First-principles data

rev-vdW-DF2 run on Ru(chd) adsorbed on Ru(0001) precovered with 7.5 CO per nm², 1.59 nm² cell, chd: 1,3-cyclohexadiene (remark: this method missed its lab check on clean surfaces) finished: E_form (ref. Ru(s), CH₄(g), H₂(g)) = 5.75 eV
HSE06 run on one extra H2O molecule (intact or dissociated into two OH groups) in amorphous In-Ga-Zn-O (In:Ga:Zn = 1:3:2), at a site beside a void where it rests at charge 0 as two hydroxyls, with O bonded to Ga at 1.86 Å, Zn at 1.94 Å, and O bonded to Ga at 1.87 Å, Fermi level at the conduction band minimum, against water vapour (remark: a learned potential made the glass; not checked against measurements, and a related check on crystals missed; without dispersion; one site in one model) finished: formation energy at charge 0 = -0.87 eV
r2SCAN+rVV10//rev-vdW-DF2 run on Mo(cyclo[C(CH₂)CHCHCHCHCH]) adsorbed on Mo(110) (remark: the same calculation in rev-vdW-DF2 missed its lab check) finished: E_form (ref. Mo(s), CH₄(g), H₂(g)) = 6.11 eV
HISS run on interstitial O in loosely packed, low-density amorphous InGaZnO₄ (5.53 g/cm³), at a site where it rests at charge 0 as a peroxide ion, with O bonded to Zn at 1.98 Å, In at 2.17 Å, and O bonded to Ga at 1.99 Å, Zn at 2.05 Å, In at 2.57 Å, Fermi level at the conduction band minimum, against ½O2 (remark: a learned potential made the glass; not checked against measurements, and a related check on crystals missed; one site in one model) finished: formation energy at charge 0 = 0.95 eV, formation energy at charge -2 = -1.61 eV